DFT results

## NiFe2TiO6 (space group R3)
rigid-ion Morse (force field) results
remark: without LO-TO splitting
top optical phonon: 834 cm⁻¹